SrCuAs (space group I41md) by PET-OMat-S (machine-learned potential) -> lowest zone-center optical phonon frequency (negative if imaginary) 86.19 cm^-1
PbH3BrClF (space group Pnma, No. 62), under 2 GPa by rVV10 -> lowest zone-center optical phonon frequency (negative if imaginary) 20.63 cm^-1
Nb8Ga (space group I4/mmm, No. 139) by PBEsol -> lowest zone-center optical phonon frequency (negative if imaginary) 84.62 cm^-1
Ru2Ni9As (space group P4/mmm) by PET-OMat-S (machine-learned potential) -> lowest zone-center optical phonon frequency (negative if imaginary) 87.71 cm^-1
C3H5Br5NNb (space group Pna21) by r2SCAN+D3(BJ) -> lowest zone-center optical phonon frequency (negative if imaginary) 10.05 cm^-1
YCu3Al2 (space group Cmmm, No. 65) by PET-OMat-S (machine-learned potential) -> lowest zone-center optical phonon frequency (negative if imaginary) 87.50 cm^-1
HfTaCoSi2 (space group I-4m2, No. 119) by LDA (remark: doubtful) -> lowest zone-center optical phonon frequency (negative if imaginary) -132.3 cm^-1
FeCo4Cu3 (space group Pmmm, No. 47) by PET-OMat-S (machine-learned potential) -> lowest zone-center optical phonon frequency (negative if imaginary) 134.2 cm^-1
Ca4AsSe2Cl (space group I4/mmm, No. 139) by MACE-MPA-0 (machine-learned potential) -> lowest zone-center optical phonon frequency (negative if imaginary) 84.49 cm^-1
Cr2Fe5Ni (space group I4/mmm, No. 139) by PET-OMat-S (machine-learned potential) -> lowest zone-center optical phonon frequency (negative if imaginary) 119.8 cm^-1
L12 TiPd3, (111) biaxial strain, ε = -1.2% by SevenNet-l3i5 (machine-learned potential) -> lowest zone-center optical phonon frequency (negative if imaginary) 34.40 cm^-1
Ti3Bi2Sb (space group Cmcm) by MACE-MPA-0 (machine-learned potential) -> lowest zone-center optical phonon frequency (negative if imaginary) 39.60 cm^-1